Formula	Space group	System	Functional	Remark	Result
Ca3MoO6	P21/c	-	a learned potential, harmonic, on a structure that the potential relaxed and DFT didn't	-	minimum optical mode frequency at Γ from a machine-learning force field (MLFF, imaginary modes negative) 87 1/cm; MLIP highest zone-center phonon frequency without the non-analytical correction 790 1/cm; phonon ω_min over cell-doubling q (ML potential, < 0 if imaginary) 62 1/cm; largest imaginary phonon frequency from a machine-learning potential (given as negative, 0 if none) 0 1/cm; highest phonon frequency from a machine-learned interatomic potential 796 1/cm; average vibrational frequency calculated with a machine-learned force field 341 1/cm
gallium iodate (Ga(IO3)3)	P63, No. 173	(11-20) facet	r2SCAN	perhaps lowered by a distortion	surface energy 0.48 J/m^2
BaLa7Y24O48	P-1, No. 2	-	HSE06	-	formation energy from the elements -3.58 eV/atom
PbSnS2	Pmn21, No. 31	-	HSE06+D3	-	volume per atom 24.0 A^3/atom
Pd4GaSi	Pnma, No. 62	(114) facet	r2SCAN	-	surface energy 1.40 J/m^2
dolomite CaMg(CO3)2	R-3	-	r²SCAN+rVV10	-	net magnetization 0.00 μB/atom
CaAgPb	P-6m2	-	r2SCAN	-	formation energy from the elements -0.47 eV/atom
dihafnium silicide (Hf2Si)	P63/mmc, No. 194	-	r2SCAN	-	B0 139 GPa
Li2BaMg(PO4)2	P-3	-	r2SCAN	-	net magnetization 0.00 μB/atom
GdAg2Au	Pmmn, No. 59	-	r2SCAN	-	largest atom-resolved magnetic moment 7.10 μ_B; saturation magnetization 0.00 T; absolute value of the spin polarization at EF 0.00 %; lowest energy among non-FM spin configurations, referenced to FM -13 meV per magnetic atom
cubic BaPtAs	-	(210) facet	r2SCAN	-	surface energy 0.63 J/m^2
CsUO3F	P21/m, No. 11	-	r2SCAN	-	net magnetization 0.00 μB/atom